r²SCAN predicts that a C_S center in 2H-S2W in P6_3/mmc (2H phase, at the experimental lattice parameters, q = -2) (remark: such values missed their lab check, which had only other elements) has an initial-state W 4f binding-energy shift from the perfect crystal (mean over 3 atoms 2.0 Å from the defect's centre) of -1.21 eV, an initial-state S 2p binding-energy shift from the perfect crystal (one atom 2.8 Å from the defect's centre) of -1.17 eV, an initial-state S 2p binding-energy shift from the perfect crystal (mean over 4 atoms 3.1 Å from the defect's centre) of -0.94 eV, an initial-state S 2p binding-energy shift from the perfect crystal (mean over 2 atoms 3.2 Å from the defect's centre) of -0.94 eV, an initial-state W 4f binding-energy shift from the perfect crystal (mean over 3 atoms 3.8 Å from the defect's centre) of -0.80 eV and an initial-state S 2p binding-energy shift from the perfect crystal (mean over 2 atoms 3.9 Å from the defect's centre) of -0.39 eV.
r²SCAN predicts that N at the coincidence interface of Ru(0001) with N-terminated WC-type TaN(0001) (one solute atom per 1.01 nm², matched at 16:13 surface cells, rotated by 13.9°, TaN strained by 2.2% and 2.2%) (remark: this method missed its lab check; an idealized interface, with no sites tried inside the TaN; the fracture surfaces are metastable) has a Rice-Wang change in the work of separation per solute atom (negative if embrittling) (solute on the TaN fracture surface) of 0.01 eV and a change in the work of separation per area (solute on the TaN fracture surface) of 0.00 J/m².
optB88-vdW on rev-vdW-DF2 geometries gives an ordered monolayer of the phosphonic acid C12H27O3P (R-PO(OH)2 → RPO3* + H2, R = dodecyl) on Ta(110) (clean surface) (molecular coverage 3.72 nm⁻², 2 per periodic cell) (remark: not checked against measurements) a reaction energy per molecule (from the uncoated surface and the gas, negative if favourable) of -5.46 eV.
r²SCAN predicts that the Ag-N pair (Ag on Cu's site and interstitial N) in Cu in Fm-3m (108-site supercell, 4.03 Å apart, sharing 1 host neighbour, N beside 6 Cu) has a change in the relaxation volume on pairing of -0.1 Å³, a largest displacement of a host atom of 0.14 Å, a Bader charge of Ag of -0.17 e, a shortest Ag-Cu distance of 2.55 Å, a displacement of Ag off the lattice site of 0.03 Å and a Bader charge of N of -1.21 e.
ωB97M-V//ωB97X-D3(BJ) predicts that gaseous Rh(C5Me5) (name: (pentamethylcyclopentadienyl)rhodium) (remark: not checked against measurements) has a vertical ionization energy of 5.75 eV, an adiabatic ionization energy of 5.59 eV, a vertical electron affinity of 0.42 eV, an adiabatic electron affinity of 0.49 eV and an anion vertical detachment energy of 0.48 eV.
HSE06 + Boltzmann transport with a constant mean free path predicts that Ge3Ir2Lu3 in Cmcm (structure optimized with r2SCAN, axes chosen so that c > b > a) (remark: not checked against measurements) has a transverse orbital magnetoresistance Δρ/ρ (averaged over three axes, with field times mean free path at 100 T nm) of 1.4 %, a transverse orbital magnetoresistance Δρ/ρ (averaged over three axes, with field times mean free path at 1000 T nm) of 40 %, a longitudinal orbital magnetoresistance Δρ/ρ (averaged over three axes, with field times mean free path at 100 T nm) of 0.54 % and a longitudinal orbital magnetoresistance Δρ/ρ (averaged over three axes, with field times mean free path at 1000 T nm) of 9.0 %.
ωB97M-V without VV10//ωB97X-D3(BJ) predicts that gaseous GaMe(hfac) (name: (hexafluoroacetylacetonato)(methyl)gallium) has a dipole moment of 5.35 D.
B2GP-PLYP-D3(BJ)//ωB97X-D3(BJ) predicts that the IrClBr⁻ + Br dissociation channel of electron attachment to an isolated IrClBr2 molecule (remark: not checked against measurements) has a thermochemical threshold energy at 0 K of -0.97 eV.
r2SCAN-D4//PBE0-D3(BJ) predicts that the gas-phase reaction WEt5 → WEt4 + Et has a bond dissociation enthalpy at 298 K of 137.2 kJ/mol.
r2SCAN+rVV10 predicts that a slab model of the orthorhombic Pca21 ZrO2 (011) surface (free-standing, 8 cation layers) (polar along c, peroxide formed by adding 3 O to each face of the 38 Å² cell) (remark: not checked against measurements) has a spacing between cation layers 1 and 2 (counted from the polarization's positive face) of 1.666 Å, a spacing between cation layers 2 and 3 (counted from the polarization's positive face) of 1.888 Å, a spacing between cation layers 3 and 4 (counted from the polarization's positive face) of 1.772 Å, a spacing between cation layers 4 and 5 (counted from the polarization's positive face) of 1.840 Å, a spacing between cation layers 5 and 6 (counted from the polarization's positive face) of 1.765 Å and a spacing between cation layers 6 and 7 (counted from the polarization's positive face) of 1.939 Å.
rev-vdW-DF2 gives the N-transfer step from adsorbed CCN to the Ru(10-15) surface, CCN* → C2* + N* a C-N distance in the transition state (breaking bond) of 1.90 Å, a magnitude of the transition state's imaginary frequency (rigid slab) of 531 cm-1, a net Bader charge on the adsorbate in the transition state of -1.41 e and a zero-point correction to the forward barrier of -0.05 eV.
HSE06 on r2SCAN geometries predicts that an O atom (bonded to 1 In and 3 Zn; 3.85 Å from the defect) at an O vacancy holding two H (charge +2; as one H on metal and a hydroxyl; the missing O was bonded to 2 In and 2 Zn; nearest metals Zn at 2.0 Å, In at 2.1 Å, In at 2.6 Å, Zn at 3.0 Å and Zn at 3.0 Å) in amorphous In-Zn oxide (In:Zn = 1:2) (remark: such values missed their lab check; a learned potential made the glass) has a quadrupole coupling C_Q of ¹⁷O of 3.24 MHz.
r²SCAN gives an In vacancy with added 3 H near the interface of amorphous HfO2 on amorphous In3GaZn2O8 (3.2 Å into the amorphous In3GaZn2O8 from interface 1) (remark: one site in one model; shallow levels aren't counted) a stable charge across the gap of amorphous In3GaZn2O8 of 0.00 e.
r2SCAN on r2SCAN+rVV10 geometries gives a surface Si atom (bonded to 3 Si, and to Cl of the adsorbate; 0.4 Å below the adsorbate-free surface's top heavy atom; one of 2 alike) beside intact adsorbed GaCl3 on adsorbate-free Si(100) with buckled Si-Si dimers in a p(2×2) arrangement (adsorbed at a surface density of 0.85 × 10¹⁴ per cm²) (remark: partly dissociated, with a bond stretched by over 18%; at best metastable, as a reacted form is lower) a Bader charge of Si (ground state) of 0.24 e, a Bader charge of Si (with the core hole, counting its charge) of -0.66 e and a range of the initial-state Si 2p3/2 shifts over the like atoms (highest less lowest) of 0.13 eV.
binary-encounter-Bethe (BEB) theory on Hartree-Fock orbitals with an ωB97M-V threshold predicts that gaseous SiH(NMe2)2 (name: bis(dimethylamido)hydridosilicon) (remark: not checked against measurements) has an electron-impact ionization rate coefficient (Maxwellian electrons, kT = 2 eV) of 9.8e-16 m³/s, an electron-impact ionization rate coefficient (Maxwellian electrons, kT = 3 eV) of 5.3e-15 m³/s, an electron-impact ionization rate coefficient (Maxwellian electrons, kT = 5 eV) of 2.8e-14 m³/s and an electron-impact ionization rate coefficient (Maxwellian electrons, kT = 10 eV) of 1.3e-13 m³/s.
PBEsol on r2SCAN geometries gives magnesium on a gallium site at an I1-type (0001) stacking fault in GaN in P6_3mc (charge state -1) (remark: not checked against measurements) a segregation energy (on the site nearest the fault plane, negative if bound, from the side of the polar fault on which the guest's energy is lower) of 0.085 eV and a segregation energy (on the lowest site near the fault, negative if bound, from the side of the polar fault on which the guest's energy is lower) of 0.003 eV.
r2SCAN + T-matrix and Boltzmann transport predicts that a C_In center in InP (neutral, off-center C, 1 unpaired electron, defect concentration 1×10²⁰ cm⁻³) (remark: this method missed its lab check; leaves out scattering by the defect's spin or reorientation) has a mean phonon-defect scattering rate (0.5 THz) of 0.089 ns⁻¹, a mean phonon-defect scattering rate (1 THz) of 2.2 ns⁻¹, a mean phonon-defect scattering rate (1.5 THz) of 25 ns⁻¹, a mean phonon-defect scattering rate (2 THz) of 61 ns⁻¹ and a mean phonon-defect scattering rate (3 THz) of 120 ns⁻¹.
rev-vdW-DF2//r2SCAN+rVV10 gives the reaction [C2H3O2]* + HfCpCl3 → Cl* + [C2H3O2]Hf(C5H5)Cl2* (HfCpCl3 = trichloro(cyclopentadienyl)hafnium) at a full inhibitor layer of acetic acid (bound by AcOH → C2H3O2* + ½ H2; 7.4 per nm²), less one molecule per cell, on bare W(110) (1.48 nm² cell) (remark: not checked against measurements; a product has no bond to the surface, and might desorb) a reaction energy (from the separated reactants to the adsorbed products) of 0.26 eV.
ωB97M-V//ωB97X-D3(BJ) gives the dissociative (e,2e) reaction of gas-phase BCl2(NH3) leading to neutral BCl(NH3) and the Cl⁺ ion (remark: not checked against measurements) a thermochemical threshold energy at 0 K of 17.22 eV.
r²SCAN gives interstitial H in amorphous In-Ga-Zn oxide (In:Ga:Zn = 2:2:1) (168-atom sample no. 6) (remark: a learned potential made the glass; not checked against measurements) a mean energy over all O sites, relative to the most stable form found (charge +1) of 0.91 eV and a standard deviation of the energy over all O sites (charge +1) of 0.37 eV.
RPBE predicts that a B_i center in Ni2Si in Pnma (remark: not checked against measurements) has a formation energy relative to that of B's most stable site (extreme Ni-rich limit, where a native defect costs no energy) of 2.17 eV, a formation energy relative to that of B's most stable site (extreme Si-rich limit, where a native defect costs no energy) of 0.53 eV and a formation energy relative to that of B's most stable site (chemical potentials midway between their two extremes) of 1.15 eV.
r2SCAN ΔSCF on r2SCAN+rVV10 geometries predicts that an O atom (bonded to H, and to Ti of the surface) of intact adsorbed OH on (111) face of TiN with a full O adlayer, one-third H-capped, occupying the positions of the missing next N layer (adsorbed at a surface density of 1.08 × 10¹⁴ per cm²) (remark: its lab check passed, but had no case like this; an idealized termination; at best metastable, as a reacted form is lower; a bond of the surface opens) has a core-level O 1s binding energy (from the Fermi level, calibrated to one measured line) of 532.43 eV.
LC-ωPBE-D3(BJ)/SMD//B3LYP-D4 predicts that the oxidation by aqueous H2O2 of the Si–Si bond in silicon modeled as a SiH2(OH)–SiH2OH cluster (3 additional explicit water molecules, 1 M etchant, stepwise oxidation) (remark: this method missed its lab check) has a Gibbs energy of the reactant complex relative to the separated reactants (25 °C) of 19.2 kJ/mol, a Gibbs energy of the first intermediate relative to the separated reactants (adduct, 25 °C) of 83.3 kJ/mol, a Gibbs energy of the second intermediate relative to the separated reactants (adduct, 25 °C) of 36.9 kJ/mol, a Gibbs energy of the third transition state relative to the separated reactants (2 Si-O bonds form, Si-Si breaks, O-O breaks and 2 H transfers, 25 °C) of 110.7 kJ/mol and a Gibbs energy of the product complex relative to the separated reactants (25 °C) of -548.1 kJ/mol.
r2SCAN+rVV10 predicts that a tetragonal P4mm KNbO3(001) ferroelectric capacitor with Rh(001) electrodes under short-circuit boundary conditions (17 cation planes thick, ending in KO, fcc Rh strained to fit the film, abrupt single-domain model, planes counted from the interface that the polarization points away from) (remark: not checked against measurements) has a mean cation Bader charge in cation plane 7 of 0.83 e, a mean cation Bader charge in cation plane 8 of 2.86 e, a mean cation Bader charge in cation plane 9 of 0.83 e, a mean cation Bader charge in cation plane 10 of 2.86 e, a mean cation Bader charge in cation plane 11 of 0.83 e and a mean cation Bader charge in cation plane 12 of 2.86 e.